formula; symmetry; method; result
UAgK2Cl8; P2/m; r2SCAN+U; "first-neighbor distance r(Ag–Cl) 2.36 Å; first-neighbor distance r(U–Cl) 2.53 Å; first-neighbor distance r(K–Cl) 3.01 Å"
InZn5Ca2; Cmcm; r²SCAN; "shortest Zn–Zn distance 2.51 Å; first-neighbor distance r(Zn–In) 2.69 Å; first-neighbor distance r(Ca–Zn) 3.06 Å"